Computed values

Compound & Space group & Theory & net magnetic moment μ [μB per atom] \\
\hline
FePdO₄ & No. 65 & r2SCAN meta-GGA & 0.00 \\